First-principles data

ordered Sn$_{0.5}$Ge$_{0.25}$Si$_{0.25}$ in R3m, Sb$_{\mathrm{Sn}}$ defect (next to 1 Si and 3 Sn), sublattice concentration 1/14; GGA-PBEsol (remark: doubtful: it includes the strain energy of another functional's geometry); energy of substitution: 0.2 eV
HfSnO$_4$ in Cmmm, (100) facet, 13.5 Å thick film; r²SCAN; conduction band minimum below the vacuum level: 5.8 eV
Hf2Zr2NbN5 in R3m, neutral N vacancy (next to 3 Hf and 3 Nb), 40-atom cell; r²SCAN; density of states within about 0.4 eV of the Fermi energy: 0.325 states/eV per atom
In$_2$Al$_2$AsSb$_3$ in Amm2; GGA-PBEsol; maximum phonon frequency at Γ (simulation cell): 324.3 1/cm
antiperovskite Gd$_3$AlC; GGA-PBE; magnetic moment per atom: 4.2 μB per atom
NiAuCu2In2 in P3m1; r²SCAN; density of states within about 0.2 eV of the Fermi energy: 0.279 states/eV per atom
TiNiAl$_4$ in Amm2, neutral Al$_{\mathrm{Ni}}$ defect, 36-atom cell, chemical potentials of the pure elements; TPSS (remark: doubtful: it includes the strain energy of another functional's geometry); ΔE$_f$: 0.8 eV
PbFI in P4/nmm, two-dimensional crystal, 1L; rev-vdW-DF2; ⟨d$_{NN}$⟩: 2.831 Å; distance between the outermost atomic planes: 6.212 Å; lattice constant a: 4.178 Å